{"formula": "BaZnCd3", "sg": "I4mm", "xc": "LDA", "density of states within about 0.2 eV of the Fermi level [states/eV per atom]": 0.671}